Computed values

## Li₁₆Nb₂N₈O [R3̄, no. 148], lead on the lithium site (Pb_Li) (next to 5 Li and 4 N), 1 of 16 replaced
DFT-PBEsol results
remark: doubtful: the moment doesn't fit the electron count, so bands are partly filled on this k-mesh
total magnetic moment per cell: 0.625 μB
largest local spin magnetic moment μ_spin: 0.182 μB